Computed values

| Formula | Space group | Case | Theory | Remark | Binding energy of interstitial B to the vacancy (positive if they attract, without zero-point energy) [eV] | Binding energy of interstitial B to the vacancy (positive if they attract, with zero-point energy from r2SCAN) [eV] |
|---|---|---|---|---|---|---|
| Ru2Al3 | I4/mmm | B trapped at a vacancy of Ru, B next to 4 Ru and 1 Al, one Al atom moved from its own site to a site of Ru | PBEsol on rescaled r2SCAN geometries | not checked against measurements | 1.23 | 1.26 |